Calculated properties

We ran r2SCAN+rVV10 on the reaction NH3 → NH2* + H* (dissociative adsorption) on monolayer h-BN (1.35 nm² cell) and found that its final-state H–N bond length (new bond) is 1.04 angstrom and its final-state N–B bond length (new bond) is 1.54 angstrom.